We ran r2SCAN+rVV10 on C16H16ClNO2S (space group P-1) and found that its per-atom electron population of the occupied N(2p) states is 3.5, its centre of gravity of the occupied N 2p states with respect to the top of the valence band is -6.36 eV, its per-atom electron population of the occupied S(3p) states is 1.6, its centre of gravity of the occupied S 3p states with respect to the top of the valence band is -7.23 eV, its per-atom electron population of the occupied Cl(3p) states is 5.0 and its centre of gravity of the occupied Cl 3p states with respect to the top of the valence band is -3.84 eV.
We ran r²SCAN on InMg2Ru (space group Immm) and found that its per-atom electron population of the occupied Ru(4d) states is 7.9, its mean energy of the filled ruthenium 4d states measured from the Fermi level is -1.75 eV, its per-atom electron population of the occupied In(5s) states is 1.3, its mean energy of the filled indium 5s states measured from the Fermi level is -6.21 eV, its per-atom electron population of the occupied In(5p) states is 2.7 and its mean energy of the filled indium 5p states measured from the Fermi level is -3.20 eV.
We ran r²SCAN on Mg2O8PaPu (space group Cmmm) and found that its per-atom electron population of the occupied Pa(6d) states is 1.5, its centre of gravity of the occupied Pa 6d states with respect to the top of the valence band is -3.44 eV, its per-atom electron population of the occupied Pa(5f) states is 1.6, its centre of gravity of the occupied Pa 5f states with respect to the top of the valence band is -1.90 eV, its per-atom electron population of the occupied Pu(6d) states is 1.6 and its centre of gravity of the occupied Pu 6d states with respect to the top of the valence band is -4.09 eV.
When Au4CaGe (space group Pmma) is calculated with r²SCAN, the per-atom electron population of the occupied Au(5d) states is 9.7, the mean energy of the filled gold 5d states measured from the Fermi level is -4.44 eV, the per-atom electron population of the occupied Ge(4s) states is 1.7, the mean energy of the filled germanium 4s states measured from the Fermi level is -8.68 eV, the per-atom electron population of the occupied Ge(4p) states is 3.2 and the mean energy of the filled germanium 4p states measured from the Fermi level is -3.74 eV.
When BaGaPd (space group P213) is calculated with r²SCAN, the per-atom electron population of the occupied Ba(5p) states is 6.0, the mean energy of the filled barium 5p states measured from the Fermi level is -13.95 eV, the per-atom electron population of the occupied Pd(4d) states is 9.4, the mean energy of the filled palladium 4d states measured from the Fermi level is -3.14 eV, the per-atom electron population of the occupied Ga(4s) states is 1.5 and the mean energy of the filled gallium 4s states measured from the Fermi level is -6.08 eV.
When Nb3Se8Ta (space group Pm) is calculated with r2SCAN+rVV10, the per-atom electron population of the occupied Ta(5d) states is 3.8, the per-atom electron population of the occupied Nb(4d) states is 4.1, the per-atom electron population of the occupied Se(4p) states is 4.3 and the centre of gravity of the occupied Se 4p states with respect to the top of the valence band is -2.79 eV.
When CoIr4Si3Y2 (space group P-4m2) is calculated with r²SCAN, the per-atom electron population of the occupied Y(4d) states is 2.1, the mean energy of the filled yttrium 4d states measured from the Fermi level is -3.01 eV, the per-atom electron population of the occupied Co(3d) states is 7.6, the mean energy of the filled cobalt 3d states measured from the Fermi level is -3.22 eV, the per-atom electron population of the occupied Ir(5d) states is 8.1 and the mean energy of the filled iridium 5d states measured from the Fermi level is -3.52 eV.
We ran r2SCAN+rVV10 on LaSb2Sc (space group R-3m) and found that its per-atom electron population of the occupied La(5d) states is 2.0, its per-atom electron population of the occupied La(4f) states is 0.2, its mean energy of the filled lanthanum 4f states measured from the Fermi level is -1.38 eV, its per-atom electron population of the occupied Sc(3d) states is 1.7, its mean energy of the filled scandium 3d states measured from the Fermi level is -1.80 eV and its per-atom electron population of the occupied Sb(5s) states is 1.6.
We ran r²SCAN on As3HfY2 (space group I4/mmm) and found that its per-atom electron population of the occupied Y(4d) states is 2.1, its per-atom electron population of the occupied Hf(5d) states is 2.8, its per-atom electron population of the occupied As(4s) states is 1.5, its mean energy of the filled arsenic 4s states measured from the Fermi level is -11.41 eV, its per-atom electron population of the occupied As(4p) states is 3.9 and its mean energy of the filled arsenic 4p states measured from the Fermi level is -3.37 eV.
When BiF7Tl4 (space group C2/m) is calculated with r2SCAN+rVV10, the per-atom electron population of the occupied Tl(6s) states is 1.8, the centre of gravity of the occupied Tl 6s states with respect to the top of the valence band is -2.72 eV, the per-atom electron population of the occupied Tl(6p) states is 0.6, the centre of gravity of the occupied Tl 6p states with respect to the top of the valence band is -3.08 eV, the per-atom electron population of the occupied Bi(6s) states is 1.8 and the centre of gravity of the occupied Bi 6s states with respect to the top of the valence band is -7.68 eV.
When Ca3SbTe (space group Cmce) is calculated with r2SCAN+rVV10, the per-atom electron population of the occupied Te(5p) states is 5.4 and the centre of gravity of the occupied Te 5p states with respect to the top of the valence band is -3.84 eV.
We ran r²SCAN on MgNiRhZn (space group F-43m) and found that its per-atom electron population of the occupied Ni(3d) states is 9.1, its mean energy of the filled nickel 3d states measured from the Fermi level is -1.30 eV, its per-atom electron population of the occupied Rh(4d) states is 8.9, its mean energy of the filled rhodium 4d states measured from the Fermi level is -2.12 eV, its per-atom electron population of the occupied Zn(3d) states is 10 and its mean energy of the filled zinc 3d states measured from the Fermi level is -6.84 eV.
When Ga4IrPdSc2 (space group Amm2) is calculated with r²SCAN, the per-atom electron population of the occupied Sc(3d) states is 1.8, the mean energy of the filled scandium 3d states measured from the Fermi level is -2.04 eV, the per-atom electron population of the occupied Ir(5d) states is 8.1, the mean energy of the filled iridium 5d states measured from the Fermi level is -2.80 eV, the per-atom electron population of the occupied Pd(4d) states is 9.2 and the mean energy of the filled palladium 4d states measured from the Fermi level is -3.81 eV.
We ran r²SCAN on La9Ru2Ir4 (space group P-3c1) and found that its per-atom electron population of the occupied La(5d) states is 2.1, its mean energy of the filled lanthanum 5d states measured from the Fermi level is -2.12 eV, its per-atom electron population of the occupied La(4f) states is 0.2, its mean energy of the filled lanthanum 4f states measured from the Fermi level is -1.89 eV, its per-atom electron population of the occupied Ru(4d) states is 7.5 and its mean energy of the filled ruthenium 4d states measured from the Fermi level is -1.68 eV.
When In4IrPtSc2 (space group Amm2) is calculated with r²SCAN, the per-atom electron population of the occupied In(5s) states is 1.1, the mean energy of the filled indium 5s states measured from the Fermi level is -6.14 eV, the per-atom electron population of the occupied In(5p) states is 2.3 and the mean energy of the filled indium 5p states measured from the Fermi level is -3.36 eV.
When PtSc4 (space group I4/m) is calculated with r²SCAN, the per-atom electron population of the occupied Sc(3d) states is 1.9, the mean energy of the filled scandium 3d states measured from the Fermi level is -1.46 eV, the per-atom electron population of the occupied Pt(5d) states is 9.0 and the mean energy of the filled platinum 5d states measured from the Fermi level is -4.08 eV.